Calculated properties

r2SCAN gives Cs2TiF6 in P-3m1 an εs of 7.1.
r2SCAN and HSE06 gives Gd3YO6 in R-3 an εs of 13.2.
r2SCAN gives monoclinic barium tellurite in P2_1/c an εs of 9.4. When BaTeO3 (phase not stated) is measured, the static permittivity is 10 (ceramic, microwave frequency).
r2SCAN+U and HSE06 gives trigonal AgF6FeNi in P-31c an εs of 6.1.
r2SCAN+U and HSE06 predicts that orthorhombic cobalt orthovanadate in Cmc2_1 has an εs of 10.3.
r2SCAN predicts that BaVSbO6 in P-31c has an εs of 24.9.
r2SCAN predicts that trigonal Ca3Cu2P4Zn2 in P-3m1 has an εs of 18.0.
r2SCAN and r2SCAN+rVV10 gives tetragonal AgGaIn4Se8 in P-42m an εs of 11.0.
r2SCAN gives trigonal INaNiO6 in P312 an εs of 8.5.
r2SCAN gives SrTiGeO5 in P21/c an εs of 25.5.
r2SCAN and HSE06 gives pyrochlore ytterbium stannate an εs of 15.8.
r2SCAN and r2SCAN+rVV10 predicts that Ca3Se2S in Immm has an εs of 10.8.